Simulation summary

YSc2N3 in I4/mmm, +2.4% biaxial strain in the (001) plane, other dimensions held
functional: rev-vdW-DF2
lowest zone-center optical phonon frequency (negative if imaginary): 94.15 cm⁻¹

Sn2InAu9 in P2, +3.6% (001) biaxial strain
functional: DFT-r2SCAN
calculated electronic band gap: 0.00 eV